When the reaction SiMe2(tBu)(NMe2) → C8H20NSi* + H* (by C-H scission; SiMe2(tBu)(NMe2) = (tert-butyl)(dimethylamino)dimethylsilane) on bare Ru(0001) (1.01 nm² cell) is calculated with r2SCAN+rVV10, the C-H distance at the transition state (a bond that the reaction breaks) is 1.43 Å, the lower bound on the transition state's imaginary frequency is 848 cm-1 and the zero-point correction to the transition-state energy (relative to the separated reactants) is -0.14 eV.